Calculated properties

DFT-PBEsol run on Cu4Rh2La (I4/mmm, no. 139), neutral Rh-on-Cu antisite, 28-atom cell, from the pure elements finished: energy of formation = -0.18 eV
r2SCAN-L run on ordered Mg0.5Hg0.25Zn0.25Te (Pm, no. 6), neutral Mg vacancy (site 1 of 2), 32-atom cell, from the pure elements (remark: doubtful: it includes the strain energy of another functional's geometry) finished: energy of formation = 3.70 eV
PET-OMat-S (machine-learned potential) run on Hg2Zn2Se3Te (P-4m2), neutral Se-on-Te antisite, 32-atom cell, from the pure elements finished: energy of formation = -0.20 eV
DFT-HSE06 run on Ga4InTe7 (Pmn21, no. 31), neutral Ga vacancy (site 1 of 2), 24-atom cell, from the pure elements (remark: doubtful: it includes the strain energy of another functional's geometry) finished: energy of formation = 1.95 eV
LAK run on SnPtTa6 (Pm-3, no. 200), neutral Sn-on-Pt antisite, 32-atom cell, from the pure elements (remark: doubtful: it includes the strain energy of another functional's geometry) finished: energy of formation = 1.56 eV
PET-MAD-S 1.6 (machine-learned potential) run on Nb3TiC2Sn2 (P3m1, no. 156), neutral C vacancy (next to 6 Nb), 32-atom cell, from the pure elements finished: energy of formation = 2.01 eV
DFT-r2SCAN run on Sc2LuYO6 (R3, no. 146), neutral Sc vacancy (site 2 of 2), 40-atom cell, from the pure elements finished: energy of formation = 14.17 eV
DFT-PBEsol run on InSc4N3 (P63/mmc, no. 194), neutral Sc self-interstitial, 48-atom cell, from the pure elements finished: energy of formation = 2.58 eV
DFT-r2SCAN run on Rh4FeMg2Ge (P4/mmm, no. 123), neutral Rh-on-Mg antisite (site 2 of 2), 32-atom cell, from the pure elements finished: energy of formation = 1.98 eV
DFT (LDA) run on HfZr2O (Pnna), neutral O vacancy, 32-atom cell, from the pure elements (remark: doubtful: it includes the strain energy of another functional's geometry) finished: energy of formation = 6.60 eV
r2SCAN+D3(BJ)-ATM run on Rb2GeF6 (P63mc, no. 186), neutral Ge vacancy, 36-atom cell, from the pure elements (remark: doubtful: it includes the strain energy of another functional's geometry) finished: energy of formation = 15.49 eV
DFT-PBEsol run on HfZr6In (P-6m2), neutral In interstitial, 24-atom cell, from the pure elements finished: energy of formation = 2.28 eV
OFR2 run on GaZn2Y3 (P4/mmm, no. 123), neutral Y-on-Zn antisite, 24-atom cell, from the pure elements (remark: doubtful: it includes the strain energy of another functional's geometry) finished: energy of formation = 2.03 eV
PET-MAD-S 1.6 (machine-learned potential) run on AuYLaSi3 (Fmmm, no. 69), neutral Si self-interstitial, 24-atom cell, from the pure elements finished: energy of formation = 2.00 eV
DFT-r2SCAN run on FeNiNa2F7 weberite, neutral Fe vacancy, 44-atom cell, from the pure elements (remark: not the ground state; doubtful: it includes the strain energy of another functional's geometry) finished: energy of formation = 9.20 eV
PET-MAD-S 1.6 (machine-learned potential) run on Al3PtLa2 (R-3m, no. 166), neutral Pt vacancy, 24-atom cell, from the pure elements finished: energy of formation = 2.90 eV
DFT-r2SCAN run on SnInZr (Cmcm, no. 63), neutral Zr vacancy, 36-atom cell, from the pure elements finished: energy of formation = 2.02 eV
DFT-r2SCAN run on TlIrCrO6 (P312), neutral Cu interstitial, 27-atom cell, from the pure elements (remark: doubtful) finished: energy of formation = -0.26 eV
r2SCAN+SOC run on Zn2NbTi (P4/mmm, no. 123), neutral H interstitial defect, 32-atom cell, from the pure elements (remark: doubtful: it includes the strain energy of another functional's geometry) finished: energy of formation = -0.34 eV
AM05 run on Ir3VCa2 (P63/mmc, no. 194), neutral vanadium vacancy, 36-atom cell, from the pure elements (remark: doubtful: it includes the strain energy of another functional's geometry) finished: energy of formation = 2.85 eV
SCAN+rVV10 run on ordered In0.6Ga0.4P0.8As0.2 (Cm, no. 8), neutral Cu interstitial defect, 30-atom cell, from the pure elements (remark: doubtful: it includes the strain energy of another functional's geometry) finished: energy of formation = 1.76 eV
PET-OMAD-S (machine-learned potential) run on Sn2Sc5Sb (I4/mcm, no. 140), neutral Sb-on-Sc antisite (14-fold site), 32-atom cell, from the pure elements finished: energy of formation = 1.70 eV
DFT-r2SCAN run on AlPtY2 (P4/mmm, no. 123), neutral Al vacancy, 32-atom cell, from the pure elements finished: energy of formation = 1.07 eV
DFT-HSE06 run on FeCl4 (Cmmm, no. 65), neutral Fe vacancy, 40-atom cell, Fe-rich (remark: doubtful: it includes the strain energy of another functional's geometry) finished: energy of formation = 3.83 eV